DFT results

At the DFT (PBE) level, tetragonal B2 Fe2 Sc1 [I4/mmm] shows a largest atomic moment of 1.52 μB, a magnetisation of 0.67 T, a size of the spin polarisation at Fermi level of 1 % and a lead of parallel spins over the best other order of 4 meV per magnetic atom.

According to r2SCAN+rVV10, tetragonal Cs1 Hg1 I3 [P4/mbm] has a density of 5.45 g/cm³, an energy above competing phases of 35 meV/atom and a cohesive energy of 2.08 eV/atom.

According to hybrid DFT (HSE06), orthorhombic O3 V1 Zn1 [Cmcm] has a calculated least direct gap of 4.02 eV.

According to DFT (r2SCAN), Gd2CuO4 [I4/mmm] has a largest atomic moment of 6.85 μB, a magnetisation of 0.00 T and a lead of parallel spins over the best other order of -27 meV per magnetic atom.